DFT results

crystal & case & functional & remark & result \\
\hline
amorphous 3:2:1 indium-gallium-zinc oxide & Ga atom (bonded to 4 O; 3.23 Å from the defect) at an O vacancy holding one H (charge +1; as H on metal; the missing O was bonded to 1 In, 1 Ga and 1 Zn; nearest metals Ga at 1.7 Å, In at 2.0 Å, Zn at 3.2 Å, Ga at 3.2 Å and In at 3.7 Å) & HSE06 on r2SCAN geometries & such values missed their lab check; a learned potential made the glass; includes a lasting rearrangement of the glass & quadrupole interaction constant C_Q of the ⁷¹Ga nucleus 17.3 MHz \\
amorphous 4:1:1 indium-gallium-zinc oxide & Ga atom (neighbours O at 1.86, 1.88 and 1.94 Å; H at 1.55 Å; nearest metal In at 3.01 Å; 1.55 Å from the defect) at an O vacancy holding one H (charge -1; as H on metal; the missing O was bonded to 1 In and 2 Ga; nearest metals Ga at 1.6 Å, In at 1.7 Å, Ga at 2.1 Å, In at 3.5 Å and In at 3.6 Å) & HSE06 on r2SCAN geometries & such values missed their lab check; a learned potential made the glass; it may ionize in a larger cell; metals trap two of the electrons, and in HSE06 such forms are almost never as stable as charge +1 & quadrupole interaction constant C_Q of the ⁷¹Ga nucleus -30.5 MHz; EFG asymmetry parameter η 0.82 \\
amorphous gallium zinc oxide with an atomic Ga:Zn ratio of 2:1 & Ga atom (bonded to 4 O at 1.79 to 1.89 Å), quenched structure 6, no defects & HSE06 on r2SCAN geometries & such values missed their lab check; a learned potential made the glass; the sign means little, as η is near 1 & quadrupole interaction constant C_Q of the ⁷¹Ga nucleus 15.2 MHz \\
amorphous In-Ga-Zn oxide (In:Ga:Zn = 1:1:2) & Ga atom (bonded to 4 O; 2.13 Å from the defect) at an O vacancy (charge 0; the missing O was bonded to 2 Ga and 1 Zn; nearest metals Zn at 1.5 Å, Ga at 1.8 Å, Ga at 2.1 Å, Zn at 3.1 Å and Zn at 3.3 Å) & LAK on r2SCAN geometries & such values missed their lab check; a learned potential made the glass; includes a lasting rearrangement of the glass & quadrupole interaction constant C_Q of the ⁷¹Ga nucleus 17.8 MHz \\
amorphous In-Ga-Zn oxide (In:Ga:Zn = 2:1:2) & Ga atom (bonded to 4 O; 3.57 Å from the defect) at an O vacancy holding one H (charge +1; as H on metal; the missing O was bonded to 2 In and 1 Zn; nearest metals In at 2.0 Å, Zn at 2.1 Å, In at 2.1 Å, Zn at 2.9 Å and Ga at 3.6 Å) & LAK on r2SCAN geometries & such values missed their lab check; a learned potential made the glass & quadrupole interaction constant C_Q of the ⁷¹Ga nucleus -18.3 MHz \\
amorphous Ga2O3 & Ga atom (bonded to 4 O; to 5 O without the defect; 1.98 Å from the defect) at an O vacancy (charge +2; the missing O was bonded to 4 Ga; nearest metals Ga at 2.0 Å, Ga at 2.1 Å, Ga at 2.5 Å, Ga at 2.7 Å and Ga at 3.1 Å) & HSE06 on r2SCAN geometries & such values missed their lab check; a learned potential made the glass & quadrupole interaction constant C_Q of the ⁷¹Ga nucleus -23.6 MHz \\
amorphous indium gallium oxide with an atomic In:Ga ratio of 1:5 & Ga atom (bonded to 4 O at 1.82 to 1.96 Å), quenched structure 5, no defects & HSE06 on r2SCAN geometries & such values missed their lab check; a learned potential made the glass & quadrupole interaction constant C_Q of the ⁷¹Ga nucleus 21.1 MHz \\
amorphous Ga-Zn oxide (Ga:Zn = 1:1) & Ga atom (bonded to 4 O; 3.54 Å from the defect) at interstitial H (charge +1; as a hydroxyl; nearest metals Ga at 2.4 Å, Zn at 2.6 Å, Ga at 2.7 Å, Zn at 2.9 Å and Ga at 3.1 Å) & r²SCAN & such values missed their lab check; a learned potential made the glass & quadrupole interaction constant C_Q of the ⁷¹Ga nucleus 23.7 MHz; EFG asymmetry parameter η 0.53 \\
amorphous In-Ga-Zn oxide (In:Ga:Zn = 1:4:1) & Ga atom (neighbours O at 1.82, 1.86, 1.87 and 1.91 Å; nearest metal In at 3.16 Å; 2.28 Å from the defect) at an O vacancy (charge +2; the missing O was bonded to 2 Ga and 1 Zn; nearest metals Zn at 2.0 Å, Ga at 2.3 Å, Ga at 2.6 Å, In at 3.0 Å and Ga at 3.7 Å) & LAK on r2SCAN geometries & such values missed their lab check; a learned potential made the glass; includes a lasting rearrangement of the glass & quadrupole interaction constant C_Q of the ⁷¹Ga nucleus 11.0 MHz; EFG asymmetry parameter η 0.27 \\
a-InGaZnO4 at a low density of 5.24 g/cm³ & Ga atom (bonded to 4 O; 2.24 Å from the defect) at an O vacancy holding one H (charge -1; as H on metal; the missing O was bonded to 1 In, 1 Ga and 1 Zn; nearest metals Ga at 1.5 Å, Zn at 1.7 Å, In at 2.3 Å, Zn at 3.0 Å and Zn at 3.3 Å) & r²SCAN & such values missed their lab check; a learned potential made the glass; it may ionize in a larger cell; metals trap two of the electrons, and in HSE06 such forms are almost never as stable as charge +1 & quadrupole interaction constant C_Q of the ⁷¹Ga nucleus 12.7 MHz; EFG asymmetry parameter η 0.80 \\
amorphous 1:3:2 indium-gallium-zinc oxide & Ga atom (bonded to 4 O; 3.90 Å from the defect) at an O vacancy holding two H (charge +2; as one H on metal and a hydroxyl; the missing O was bonded to 1 Ga and 3 Zn; nearest metals Zn at 1.8 Å, Zn at 1.9 Å, Ga at 2.2 Å, Zn at 2.9 Å and Ga at 3.3 Å) & HSE06 on r2SCAN geometries & such values missed their lab check; a learned potential made the glass & quadrupole interaction constant C_Q of the ⁷¹Ga nucleus 13.4 MHz \\
amorphous In-Ga-Zn oxide (In:Ga:Zn = 2:3:1) & Ga atom (bonded to 5 O; 3.09 Å from the defect) at an O vacancy (charge +2; the missing O was bonded to 2 In and 1 Ga; nearest metals In at 2.1 Å, In at 2.4 Å, Ga at 2.8 Å, Ga at 3.1 Å and Zn at 3.3 Å) & r²SCAN & such values missed their lab check; a learned potential made the glass; includes a lasting rearrangement of the glass & quadrupole interaction constant C_Q of the ⁷¹Ga nucleus 9.9 MHz; EFG asymmetry parameter η 0.65 \\